compound & symmetry & system & method & result \\
\hline
Co5PdHfGe4 & Amm2 & - & DFT-HSE06 & formation energy -0.08 eV/atom \\
MnAlSi & I4mm & Ge substituting for Si, 1 in 16 & DFT-r2SCAN & lattice constant a 3.005 Å; lattice constant c 7.928 Å; mean distance from the doped site to its 14 nearest neighbours 2.682 Å; change in volume per atom 0.474 % \\